Calculated properties

With r²SCAN, we obtain for Pd6CuSn2 [P42/mnm] a shear modulus of 40.9 GPa, a Young's modulus of 113 GPa, a Poisson ratio of 0.39, a density of 11.1 g/cm³, a hydrostatic bulk modulus of 164 GPa and a universal anisotropy index of 1.0.